Simulation summary

gas-phase reaction Cu(hfac)(vtms) → Cu(vtms) + hfac, hfac: hexafluoroacetylacetonato, vtms: vinyltrimethylsilane
functional: ωB97M-V//PBE0-D3(BJ)
remark: not checked against measurements
bond dissociation enthalpy at 298 K: 499.1 kJ/mol
Gibbs energy of reaction at 298 K and 1 bar: 430 kJ/mol
Gibbs energy of reaction at 500 K and 1 bar: 382 kJ/mol
Gibbs energy of reaction at 700 K and 1 bar: 334 kJ/mol

layer of adsorbed CH3 on β-Mo2N(001) with mixed Mo/N termination, 1.08 nm² cell
functional: r2SCAN+rVV10//rev-vdW-DF2
remark: not checked against measurements
mean adsorption energy per adsorbate (negative if bound) (9.3 per nm²): -2.07 eV
mean adsorption energy per adsorbate (negative if bound) (11.1 per nm²): -1.72 eV

the reaction CH2CH* → CH2* + CH* on Ir(111)
functional: optB88-vdW//rev-vdW-DF2
remark: not checked against measurements
reaction energy (each species adsorbed separately): -0.18 eV

reaction Ru(C2H5)Cp(CO)2* → Ru(C2H5)Cp(CO)* + CO* on Ru(10-11)
functional: rev-vdW-DF2
remark: this method missed its lab check; the saddle is mainly another motion than the bond's breaking
activation barrier from the adsorbed reactant: 0.17 eV
energy of the transition state relative to the gas-phase reactant: -3.19 eV

Al [Fm-3m], B step (close-packed, with a triangular microfacet) on the (111) surface, unreconstructed, one layer high
functional: RPBE on rescaled PBEsol geometries
remark: not checked against measurements; not resolved from the numerical error
step-step repulsion coefficient A (in an energy per length of A/w² for terraces of width w): -97 meV Å

conversion of [Cu(H2O)6]²⁺ to dissolved [Cu(C4H4O6)(H2O)3] in water with uptake of one C4H4O6²⁻ and loss of 3 H2O, ligand, in any protonation state: L-tartrate
functional: r2SCAN-D4/SMD//B3LYP-D4 with no outer waters
remark: the same calculation in ωB97M-V/SMD missed its lab check; the method's mean absolute error on like measurements is 8.8 log units
log10 of the binding constant at 25 °C: 14.6

diamond cubic Si [Fd-3m], Ge on Si's site next to interstitial Si, charge +1, spin 1/2, about Cs symmetry, nucleus: Si with 4 Si at 2.35 to 2.37 Å, 4.48 Å from the atom with the most spin, mean of 2 alike
functional: HSE06
remark: this charge is never the stable one; the isotropic part lacks core polarization
isotropic ²⁹Si hyperfine coupling a: -61.4 MHz
axial ²⁹Si hyperfine coupling b (A∥ = a + 2b): -2.45 MHz

(111)-oriented polar orthorhombic Hf0.5Zr0.5O2 (space group Pca2_1) between short-circuited (0001)-oriented ruthenium electrodes, 6 cation planes thick, ordered alloy, hcp Ru strained to fit the film, abrupt single-domain model, polarization counted from cubic fluorite, with Si in place of all the outermost cations at its top interface, polarized away from the top interface
functional: r2SCAN+rVV10
remark: not checked against measurements; the film became distorted at an interface
shift of the top interface's electron barrier from the stoichiometric interface's: -0.12 eV

OH-terminated amorphous SiO2 (4.1 OH nm⁻²), reaction [C5H13O2Si]* + Mo(CO)6 → [C5H13O2Si]Mo(CO)5* + CO at a full inhibitor layer of trimethoxy(propyl)silane (bound by Si(nPr)(OMe)3 + H* → SiC5H13O2* + CH4O; 2.8 per nm²), less one molecule per cell,, 1.45 nm² cell
functional: r2SCAN+rVV10
remark: not checked against measurements; one patch of a glass that a learned potential made; the slab has a lower form
transition-state energy (relative to the separated reactants): 0.88 eV
activation barrier (from the adsorbed state): 1.62 eV
reaction energy (from the separated reactants to the adsorbed products): 0.41 eV
reaction energy (from the separated reactants to the separated products): 0.60 eV

Hf(OMe)4 adsorbed on hydroxylated α-Al2O3(0001), with 15.3 bridging OH per nm², coverage 0.73 per nm², intact
functional: ωB97M-V//r2SCAN+rVV10
remark: not checked against measurements; counts from the monomer, though the vapour can be largely dimers
adsorption energy (negative if bound): -1.83 eV

MoO2Br2 adsorbed on Mo(110) with an Zn precoverage of 14.3 nm⁻², 1.12 nm² cell
functional: r2SCAN+rVV10//rev-vdW-DF2
remark: the same calculation in rev-vdW-DF2 missed its lab check on clean surfaces; it may split as it lands
change in adsorption energy from the clean surface (positive if weaker): 4.22 eV

amorphous Ta2O5 with 4.7 OH per nm², reaction O-H* + HfCp2Cl2 → O-Hf(C5H5)2Cl* + HCl (HfCp2Cl2 = dichlorobis(cyclopentadienyl)hafnium), 1.27 nm² cell
functional: r2SCAN+rVV10
remark: one patch of a glass that a learned potential made; the slab has a lower form
H-Cl distance at the transition state (a bond that the reaction forms): 1.71 Å
Hf-O distance at the transition state (a bond that the reaction forms): 2.07 Å
O-H distance at the transition state (a bond that the reaction breaks): 1.09 Å
Hf-Cl distance at the transition state (a bond that the reaction breaks): 3.55 Å
lower bound on the transition state's imaginary frequency: 37 cm-1
zero-point correction to the transition-state energy (relative to the separated reactants): -0.02 eV

vapor-phase conversion of SiBr4 and BH3 into SiHBr3 and BH2Br by exchange of ligands
functional: transition-state theory with Eckart tunneling on CCSD(T)//ωB97X-D3(BJ)
remark: not checked against measurements; its basis overbinds saddles with such heavy atoms, so the barrier is probably too low
log10 of the rate constant in cm³ molecule⁻¹ s⁻¹ (100 °C, high-pressure limit): -22.1
log10 of the rate constant in cm³ molecule⁻¹ s⁻¹ (200 °C, high-pressure limit): -20.2
log10 of the rate constant in cm³ molecule⁻¹ s⁻¹ (300 °C, high-pressure limit): -18.9
log10 of the rate constant in cm³ molecule⁻¹ s⁻¹ (400 °C, high-pressure limit): -17.9

melt-quenched amorphous InGaZnO4 (quench rate 3 K/ps), O atom (bonded to 2 In, 1 Ga and 1 Zn; to 2 In and 1 Ga without the defect; 3.98 Å from the defect) at an O vacancy (charge +2; the missing O was bonded to 1 In, 1 Ga and 2 Zn; nearest metals Zn at 2.1 Å, Zn at 2.2 Å, Ga at 2.2 Å, In at 2.3 Å and Ga at 2.9 Å)
functional: r2SCAN
remark: not checked against measurements; a learned potential made the glass; without the cell's charged background, about 0.2 eV higher per unit of positive charge; with the core hole its sign may differ
initial-state O 1s binding-energy shift (relative to its element's mean in the defect-free film): 0.17 eV
initial-state O 1s binding-energy shift (relative to the same atom without the defect): 0.32 eV

gas-phase reaction Fe(CO)4(PMe3) → Fe(CO)3(PMe3) + CO
functional: a collision-limit estimate on ωB97M-V//PBE0-D3(BJ)
remark: not checked against measurements; unsure, as CCSD(T) disagrees; a ground state's spin is unsure
log10 of an upper bound on the high-pressure rate constant in s⁻¹ (200 °C): 3.3
log10 of an upper bound on the high-pressure rate constant in s⁻¹ (300 °C): 6.2
log10 of an upper bound on the high-pressure rate constant in s⁻¹ (400 °C): 8.3

pristine AlN(10-10) after adsorption of 1.1 HF/nm², 0.93 nm² cell
functional: r2SCAN+rVV10
number of broken back bonds in the cell: 0.0

amorphous organosilicate dielectric (SiCOH) averaging 0.33 methyl groups per silicon atom (simulated as Si30C10O55H30), reaction Si-CH3 + NH3 → Si-NH2 + CH4 of one molecule with one Si-CH3 bond, at one 1.84 Å bond picked for a low transition state, with the attacked Si bonded to 3 O and 1 C, and the leaving C to 3 H and 1 Si at angles of 107°, 113° and 114° to the bond
functional: rev-vdW-DF2 on r2SCAN+rVV10 geometries
remark: the same calculation in r2SCAN+rVV10 missed its lab check on reaction energies; the glass is a bond-switching model
reaction energy (from the free gas and the empty glass, with the by-product removed to the gas, negative if favourable): -0.66 eV

beta-trisilicon tetranitride, C_Si, in its lowest form at each charge
functional: DD-r2SCAN
remark: not checked against measurements
relaxation volume (charge -2, Fermi level at the valence band top): -1.8 Å³
relaxation volume (charge -2, Fermi level at the conduction band bottom): -6.3 Å³
slope of the formation energy with tensile biaxial strain in the (001) plane (charge -2, Fermi level at the valence band top): 113 meV/%
slope of the formation energy with tensile strain under uniaxial stress along [100] (charge -2, Fermi level at the valence band top, minimum over orientations): 4 meV/%
slope of the formation energy with tensile strain under uniaxial stress along [100] (charge -2, Fermi level at the valence band top, maximum over orientations): 77 meV/%

the gas-phase dissociation SiH3(OiPr) → SiH3 + OiPr
functional: PBE0-D3(BJ)//ωB97X-D3(BJ)
remark: not checked against measurements
bond dissociation energy at 0 K: 4.47 eV

amorphous In2O3 with one added water molecule (intact or forming two hydroxyl groups), at a site beside a void where it rests at charge 0 as two hydroxyls, with O bonded to In at 2.20 Å, In at 2.23 Å, and O bonded to In at 2.20 Å, In at 2.35 Å, In at 2.42 Å
functional: r2SCAN
remark: a learned potential made the glass; not checked against measurements, and a related check on crystals missed; one site in one model
energy as two hydroxyls less that as the whole molecule: -0.69 eV

B_Mo defect at a depth of 2.3 Å in Mo/Si-terminated tetragonal MoSi2(110), B relaxes off the site
functional: rev-vdW-DF2
remark: metastable, as the impurity lies lower away from the site
height of B above the clean surface's top atoms: -1.05 Å
displacement of B from the lattice site: 1.45 Å
distance from B to the nearest Si: 2.04 Å
distance from B to the nearest Mo: 2.37 Å
Bader charge of B: -0.82 e
largest displacement of a host atom: 0.85 Å

Ge (germanium), He_i, in the lowest form on its migration path
functional: HSE06
remark: the same calculation in r2SCAN missed its lab check
relaxation volume (charge 0): 4.5 Å³

Al(acac)(CH3)2 adspecies on the (110) surface of Al/Ir-terminated IrAl, acac: acetylacetonate
functional: detailed balance with unit sticking on rev-vdW-DF2
remark: this method missed its lab check on binding energies; a bond is so stretched that an adsorbate may be little more than its pieces
log10 of the desorption rate constant in s⁻¹ (200 °C): 2.5
log10 of the desorption rate constant in s⁻¹ (300 °C): 5.9
log10 of the desorption rate constant in s⁻¹ (400 °C): 8.3

gas-phase reaction [Hf(vinyl)4]2 → 2 Hf(vinyl)4
functional: ωB97M(2)//PBE0-D3(BJ)
remark: not checked against measurements
dissociation enthalpy at 298 K: 74.3 kJ/mol